{"formula": "AlMg₂Sc₃", "sg": "P-3m1, trigonal", "xc": "r2SCAN meta-GGA", "3d-projected electron count per Sc site in the occupied bands": 2.0, "occupied Sc 3d band center relative to the Fermi level [eV]": -1.10, "3p-projected electron count per Al site in the occupied bands": 3.0, "occupied Al 3p band center relative to the Fermi level [eV]": -1.98}